{"compound": "NbMo3Se8", "space_group": "P-6m2", "method": "HSE06+D3(BJ)", "remark": "without LO-TO splitting", "highest zone-center phonon frequency [cm⁻¹]": 370}
{"compound": "orthorhombic tridymite (SiO₂)", "space_group": "C222₁", "system": "uniaxially strained by +1.6% along [100], zero transverse strain", "observed": "unstrained SiO2 (quartz, P3121): band gap = 9.0 eV (approximate)", "method": "DFT-PBEsol", "calculated band gap [eV]": 5.58}